DFT results

Task: estimate the r2SCAN+rVV10 result for wurtzite AlN co-doped with Ca on 8.33% of cation sites and O on 8.33% of anion sites (stress-free, one quasi-random Al44Ca4N44O4 cell, single domain) (remark: not checked against measurements).
Answer: piezoelectric constant e33 1.66 C m⁻², piezoelectric constant e31 -0.65 C m⁻², piezoelectric constant e15 -0.34 C m⁻² and piezoelectric modulus e31,f of a laterally clamped film -1.22 C m⁻²

Task: estimate the r2SCAN+rVV10 result for wurtzite Al0.67Sc0.33N with 8.33% Ga on the cation sublattice ((0001) film at 0% biaxial strain, one quasi-random Al28Sc16Ga4N48 cell, single domain) (remark: not checked against measurements).
Answer: piezoelectric constant e33 2.46 C m⁻², piezoelectric constant e31 -0.73 C m⁻², piezoelectric constant e15 -0.25 C m⁻² and piezoelectric modulus e31,f of a laterally clamped film -2.28 C m⁻²

Task: estimate the r2SCAN+rVV10 result for polar orthorhombic (Pca21) HfO2 with Sr on 3.12% of the cation sites and compensating vacancies on 1.56% of the O sites ((111) film at -1% biaxial strain, one quasi-random Hf31SrO63 cell, single domain, axis 1 the long one and 3 along the polarization as counted from fluorite) (remark: not checked against measurements).
Answer: piezoelectric constant e33 -1.57 C m⁻², piezoelectric constant e31 -1.30 C m⁻², piezoelectric constant e32 -1.58 C m⁻², piezoelectric constant e15 -0.18 C m⁻² and piezoelectric constant e24 0.57 C m⁻²

Task: estimate the DFT-PBEsol result for polar orthorhombic (Pca21) ZrO2 with Sb on 18.8% of the cation sites and compensating vacancies on 4.69% of the O sites (stress-free, one quasi-random Zr26Sb6O61 cell, single domain, axis 1 the long one and 3 along the polarization as counted from fluorite) (remark: not checked against measurements).
Answer: piezoelectric constant e33 -0.95 C m⁻², piezoelectric constant e31 -1.49 C m⁻², piezoelectric constant e32 -1.32 C m⁻², piezoelectric constant e15 -0.39 C m⁻² and piezoelectric constant e24 0.49 C m⁻²

Task: estimate the DFT-PBEsol result for polar orthorhombic (Pca21) Hf0.5Zr0.5O2 with Y on 6.25% of the cation sites and compensating vacancies on 1.56% of the O sites ((001) film at +3% biaxial strain, one quasi-random Hf15Zr15Y2O63 cell, single domain, axis 1 the long one and 3 along the polarization as counted from fluorite) (remark: not checked against measurements).
Answer: piezoelectric constant e33 -2.32 C m⁻², piezoelectric constant e31 -3.70 C m⁻², piezoelectric constant e32 -2.25 C m⁻², piezoelectric constant e15 -0.74 C m⁻² and piezoelectric constant e24 0.33 C m⁻²

Q: What does DFT (LDA) give for wurtzite ZnO with 25% Be on the cation sublattice ((0001) film at +1% biaxial strain, one quasi-random Zn36Be12O48 cell, single domain) (remark: not checked against measurements)?
A: The piezoelectric constant e33 is 1.33 C m⁻², the piezoelectric constant e31 is -0.53 C m⁻², the piezoelectric constant e15 is -0.41 C m⁻² and the piezoelectric modulus e31,f of a laterally clamped film is -1.15 C m⁻².

Q: What does r2SCAN+rVV10 give for wurtzite Al0.75Sc0.25N with Hf on 6.25% of the cation sites and compensating vacancies on 2.08% of the cation sites ((0001) film at -3% biaxial strain, one quasi-random Al32Sc12Hf3N48 cell, single domain) (remark: not checked against measurements)?
A: The piezoelectric constant e33 is 1.87 C m⁻², the piezoelectric constant e31 is -0.78 C m⁻², the piezoelectric constant e15 is -0.46 C m⁻² and the piezoelectric modulus e31,f of a laterally clamped film is -1.71 C m⁻².

Task: estimate the DFT-HSE06 result for wurtzite AlN with Zr on 18.8% of the cation sites and compensating vacancies on 6.25% of the cation sites (stress-free, one quasi-random Al36Zr9N48 cell, single domain) (remark: not checked against measurements).
Answer: piezoelectric constant e33 1.98 C m⁻², piezoelectric constant e31 -0.51 C m⁻², piezoelectric constant e15 -0.28 C m⁻² and piezoelectric modulus e31,f of a laterally clamped film -1.42 C m⁻²

Q: What does DFT-r2SCAN give for wurtzite AlN with a Sc cation site fraction of 33.3% and every dopant column along c fully occupied (stress-free, Al32Sc16N48 cell, single domain)?
A: The piezoelectric constant e33 is 2.31 C m⁻², the piezoelectric constant e31 is -0.71 C m⁻², the piezoelectric constant e15 is -0.25 C m⁻² and the piezoelectric modulus e31,f of a laterally clamped film is -2.01 C m⁻².

Q: What does DFT-PBEsol give for polar orthorhombic (Pca21) ZrO2 with La on 6.25% of the cation sites and F on 3.12% of the anion sites (stress-free, one quasi-random Zr30La2O62F2 cell, single domain, axis 1 the long one and 3 along the polarization as counted from fluorite) (remark: not checked against measurements)?
A: The piezoelectric constant e33 is -1.55 C m⁻², the piezoelectric constant e31 is -1.59 C m⁻², the piezoelectric constant e32 is -1.56 C m⁻², the piezoelectric constant e15 is -0.25 C m⁻² and the piezoelectric constant e24 is 0.83 C m⁻².

Task: estimate the r2SCAN+rVV10 result for polar orthorhombic (Pca21) ZrO2 with Er on 6.25% of the cation sites and compensating vacancies on 1.56% of the O sites ((111) film at -2% biaxial strain, one quasi-random Zr30Er2O63 cell, single domain, axis 1 the long one and 3 along the polarization as counted from fluorite) (remark: not checked against measurements).
Answer: piezoelectric constant e33 -2.04 C m⁻², piezoelectric constant e31 -0.78 C m⁻², piezoelectric constant e32 -1.99 C m⁻², piezoelectric constant e15 -0.07 C m⁻² and piezoelectric constant e24 0.78 C m⁻²

Task: estimate the DFT (LDA) result for wurtzite GaN with As on 2.08% of the anion sites (stress-free, Ga48N47As cell, single domain) (remark: not checked against measurements).
Answer: piezoelectric constant e33 0.77 C m⁻², piezoelectric constant e31 -0.44 C m⁻², piezoelectric constant e15 -0.30 C m⁻² and piezoelectric modulus e31,f of a laterally clamped film -0.63 C m⁻²

Task: estimate the DFT-PBEsol result for polar orthorhombic (Pca21) ZrO2 with Ga on 6.25% of the cation sites and compensating vacancies on 1.56% of the O sites ((001) film at -3% biaxial strain, one quasi-random Zr30Ga2O63 cell, single domain, axis 1 the long one and 3 along the polarization as counted from fluorite) (remark: not checked against measurements; functionals disagree widely).
Answer: piezoelectric constant e33 0.05 C m⁻²

Task: estimate the r2SCAN+rVV10 result for polar orthorhombic (Pca21) ZrO2 with Y on 6.25% of the cation sites and compensating vacancies on 1.56% of the O sites ((001) film at +3% biaxial strain, one quasi-random Zr30Y2O63 cell, single domain, axis 1 the long one and 3 along the polarization as counted from fluorite) (remark: not checked against measurements).
Answer: piezoelectric constant e33 -2.42 C m⁻², piezoelectric constant e31 -3.64 C m⁻², piezoelectric constant e32 -2.41 C m⁻², piezoelectric constant e15 -0.66 C m⁻² and piezoelectric constant e24 0.39 C m⁻²

Task: estimate the DFT-r2SCAN result for polar orthorhombic (Pca21) HfO2 with Ga on 18.8% of the cation sites and compensating vacancies on 4.69% of the O sites (stress-free, one quasi-random Hf26Ga6O61 cell, single domain, axis 1 the long one and 3 along the polarization as counted from fluorite) (remark: not checked against measurements).
Answer: piezoelectric constant e33 -1.39 C m⁻², piezoelectric constant e31 -1.26 C m⁻², piezoelectric constant e32 -1.06 C m⁻², piezoelectric constant e15 -0.13 C m⁻² and piezoelectric constant e24 0.41 C m⁻²

Task: estimate the DFT-PBEsol result for wurtzite-structure GaN containing 8.33 at.% magnesium and 8.33 at.% tin relative to total cations (stress-free, one quasi-random Ga40Mg4Sn4N48 cell, single domain) (remark: not checked against measurements).
Answer: piezoelectric constant e33 0.94 C m⁻², piezoelectric constant e31 -0.48 C m⁻², piezoelectric constant e15 -0.33 C m⁻² and piezoelectric modulus e31,f of a laterally clamped film -0.74 C m⁻²

Q: What does DFT-PBEsol give for polar orthorhombic (Pca21) HfO2 with Ba on 3.12% of the cation sites and compensating vacancies on 1.56% of the O sites ((111) film at 0% biaxial strain, one quasi-random Hf31BaO63 cell, single domain, axis 1 the long one and 3 along the polarization as counted from fluorite) (remark: not checked against measurements)?
A: The piezoelectric constant e33 is -1.37 C m⁻², the piezoelectric constant e31 is -1.55 C m⁻², the piezoelectric constant e32 is -1.56 C m⁻², the piezoelectric constant e15 is -0.25 C m⁻² and the piezoelectric constant e24 is 0.59 C m⁻².

Task: estimate the DFT-PBEsol result for polar orthorhombic (Pca21) Hf0.5Zr0.5O2 with Ca on 6.25% of the cation sites and compensating vacancies on 3.12% of the O sites ((001) film at 0% biaxial strain, one quasi-random Hf15Zr15Ca2O62 cell, single domain, axis 1 the long one and 3 along the polarization as counted from fluorite) (remark: not checked against measurements).
Answer: piezoelectric constant e33 -1.11 C m⁻², piezoelectric constant e31 -0.90 C m⁻², piezoelectric constant e32 -1.46 C m⁻², piezoelectric constant e15 -0.15 C m⁻² and piezoelectric constant e24 0.63 C m⁻²

Q: What does DFT (LDA) give for wurtzite AlN with Y on 8.33% of the cation sites, with the dopants filling adjacent basal planes in turn (stress-free, Al44Y4N48 cell, single domain) (remark: not checked against measurements)?
A: The piezoelectric constant e33 is 1.70 C m⁻², the piezoelectric constant e31 is -0.62 C m⁻², the piezoelectric constant e15 is -0.44 C m⁻² and the piezoelectric modulus e31,f of a laterally clamped film is -1.26 C m⁻².

Q: What does DFT-r2SCAN give for polar orthorhombic (Pca21) ZrO2 with Se on 6.25% of the anion sites (stress-free, Zr32O60Se4 cell, single domain, axis 1 the long one and 3 along the polarization as counted from fluorite) (remark: not checked against measurements)?
A: The piezoelectric constant e33 is -1.96 C m⁻², the piezoelectric constant e31 is -1.80 C m⁻², the piezoelectric constant e32 is -1.39 C m⁻², the piezoelectric constant e15 is -0.22 C m⁻² and the piezoelectric constant e24 is 0.30 C m⁻².

Task: estimate the DFT-PBEsol result for B-substituted wurtzite AlN (16.7% of all cation sites) with substitution limited to every second c-plane cation layer (stress-free, Al40B8N48 cell, single domain) (remark: not checked against measurements).
Answer: piezoelectric constant e33 1.64 C m⁻², piezoelectric constant e31 -0.47 C m⁻², piezoelectric constant e15 -0.28 C m⁻² and piezoelectric modulus e31,f of a laterally clamped film -0.96 C m⁻²

Task: estimate the DFT-PBEsol result for FE-phase ZrO2 (Pca21) with [La] = 6.25% of cation sites, compensating [V_O] = 1.56% of O sites and the dopants filling consecutive cation c-planes one by one (stress-free, Zr30La2O63 cell, single domain, axis 1 the long one and 3 along the polarization as counted from fluorite) (remark: not checked against measurements).
Answer: piezoelectric constant e33 -1.68 C m⁻², piezoelectric constant e31 -1.38 C m⁻², piezoelectric constant e32 -2.14 C m⁻², piezoelectric constant e15 -0.22 C m⁻² and piezoelectric constant e24 0.76 C m⁻²

Task: estimate the DFT-r2SCAN result for wurtzite-structure Al0.67Sc0.33N containing 8.33 at.% magnesium and 8.33 at.% hafnium relative to total cations (stress-free, one quasi-random Al24Sc16Hf4Mg4N48 cell, single domain) (remark: not checked against measurements).
Answer: piezoelectric constant e33 3.21 C m⁻², piezoelectric constant e31 -0.76 C m⁻², piezoelectric constant e15 -0.17 C m⁻² and piezoelectric modulus e31,f of a laterally clamped film -3.64 C m⁻²

Task: estimate the DFT-r2SCAN result for polar orthorhombic ZrO2 with both Ge substitution (3.12% of cation sites) and uncompensated O-site vacancies (1.56% of O sites) (stress-free, one quasi-random Zr31GeO63 cell, single domain, axis 1 the long one and 3 along the polarization as counted from fluorite) (remark: not checked against measurements).
Answer: piezoelectric constant e33 -1.49 C m⁻², piezoelectric constant e31 -1.87 C m⁻², piezoelectric constant e32 -1.91 C m⁻², piezoelectric constant e15 -0.38 C m⁻² and piezoelectric constant e24 0.72 C m⁻²